clean strained Si(001)-(2×1), ε$_{∥}$ = +1.5%, reaction SiH2Cl2(g) → SiH2Cl* + Cl* (dissociative adsorption; the two halves go to the two atoms of one dimer) at whichever two nearby dimer atoms give the lowest path (bare Si and bare Si), 2.44 nm² cell by r2SCAN+rVV10 (remark: not checked against measurements) -> precursor-state adsorption energy before reaction (negative = bound) -0.42 eV, reaction energy from separated reactants to product -2.40 eV
β-ZrF$_{4}$(100) with one extra ZrF$_{4}$ unit, ligand transfer F* + Al(CH3)3 → CH3* + AlF(CH3)2, which hands CH3 to the added Zr atom (originally bonded to 6 F), 1.54 nm² cell by RPBE//r2SCAN+rVV10 (remark: not checked against measurements) -> adsorption energy of the unreacted molecule (negative = exothermic) -0.30 eV, E(adsorbed products) − E(separated reactants) -0.61 eV, energy of the separated products relative to the separated reactants, in the most stable surface configuration found 0.33 eV
clean Ge(001)-2×1, reaction SiH3Cl(g) → SiH2Cl* + H* (dissociative adsorption) at neighbouring atoms of two dimers in one row (bare Ge and bare Ge), 2.56 nm² cell by rev-vdW-DF2//r2SCAN+rVV10 (remark: not checked against measurements) -> precursor-state adsorption energy before reaction (negative = bound) -0.33 eV, reaction energy from separated reactants to product -1.04 eV
low-cristobalite SiO$_{2}$(101) carrying 4.9 single silanol (≡Si–OH) sites per nm², etch step (*O)2SiF2 + CH3F(g) → (*O)SiF3 + *OCH3 (CH3F breaking the Si-O back bond; once the site has reacted with 1 HF), 1.63 nm² cell by HSE06-D3(BJ)//r2SCAN+rVV10 with a CCSD(T) cluster correction (remark: not checked against measurements) -> adsorption energy of the pre-reaction complex (negative if exothermic) -0.42 eV, product energy relative to the separated reactants -0.26 eV
otherwise H-covered Si(001)-2×1, reaction SbH3(g) → SbH2* + H* (dissociative adsorption; SbH2 goes to the Ge atom and H to the Si atom) at the two atoms of one dimer (bare Si and bare Ge), 2.36 nm² cell by rev-vdW-DF2//r2SCAN+rVV10 (remark: not checked against measurements) -> precursor-state adsorption energy before reaction (negative = bound) -0.72 eV, reaction energy from separated reactants to product -2.26 eV
clean Si(001)-(2×1) with one top-layer C neighbour that is not bonded to the reaction site, at the nearest like site, reaction BH3(g) → BH2* + H* (dissociative adsorption) at the two atoms of one dimer (bare Si and bare Si), 2.36 nm² cell by r2SCAN+rVV10 (remark: not checked against measurements) -> precursor-state adsorption energy before reaction (negative = bound) -2.22 eV, reaction energy from separated reactants to product -2.18 eV
amorphous InGaZnO4 with 6.9 OH per nm², reaction O-GaEt2* + H2O → O-GaEt(OH)* + C2H6 (co-reactant's ligand exchange; following O-H* + GaEt3 → O-GaEt2* + C2H6; the grafted Ga is bonded to two O of the surface), 1.16 nm² cell by rev-vdW-DF2//r2SCAN+rVV10 (remark: not checked against measurements; one patch of a glass that a learned potential made; other bonds change too) -> precursor-state adsorption energy before reaction (negative = bound) -0.73 eV
W(110), with half a layer of O in threefold hollows (2×1), etch step *W + *OH + HCl(g) → *W-Cl + H2O(g) (HCl turning OH into H2O; once the site has reacted with 1 HCl), 1.13 nm² cell by rev-vdW-DF2//r2SCAN+rVV10 (remark: not checked against measurements) -> adsorption energy of the unreacted molecule (negative = exothermic) -0.46 eV, reaction energy from the separated reactants to the separated products -0.16 eV, most favorable ΔE$_{r}$ among the sites examined, with reactants and products both at infinite separation -0.41 eV, E(adsorbed products) − E(separated reactants) -0.75 eV
OH-terminated β-Ga$_{2}$O$_{3}$(010) with 5.8 terminal OH/nm² plus 5.8 bridging OH/nm², reaction O-H* + InMe2(dmp) → O-InMe(dmp)* + CH4 (first ligand exchange; dmp = 3-dimethylaminopropyl), 1.37 nm² cell by rev-vdW-DF2//r2SCAN+rVV10 (remark: not checked against measurements) -> precursor-state adsorption energy before reaction (negative = bound) -0.69 eV, energy change from the separated reactants to the separated products, at the energetically preferred site found -1.60 eV
clean (11-20)-oriented AlN surface, reaction NH3(g) → NH2* + H* (dissociative adsorption; NH2 goes to the Al atom and H to the N atom) at two bonded surface atoms (bare Al and bare N), 1.07 nm² cell by HSE06-D3(BJ)//r2SCAN+rVV10 (remark: not checked against measurements) -> precursor-state adsorption energy before reaction (negative = bound) -2.01 eV, reaction energy from separated reactants to product -1.62 eV
clean β-Si$_{3}$N$_{4}$(10-10) surface, etch step CHF3(g) → CHF2 (on 1 N) + F (on 1 Si), with the surface's N-Si parted (CHF3 breaking its C-F bond), 1.32 nm² cell by HSE06-D3(BJ)//r2SCAN+rVV10 (remark: not checked against measurements) -> adsorption energy of the pre-reaction complex (negative if exothermic) -0.49 eV, product energy relative to the separated reactants -4.60 eV